Q: What does r2SCAN give for cadmium niobium oxide (CdNb2O6) in P-31m, no. 162?
A: The volume is 12.8 Å³ per atom.

Q: What does OFR2 give for YRuGa3 intermetallic in Pm-3m, no. 221?
A: The average DOS within approximately ±0.4 eV of the Fermi level is 0.423 states/eV per atom.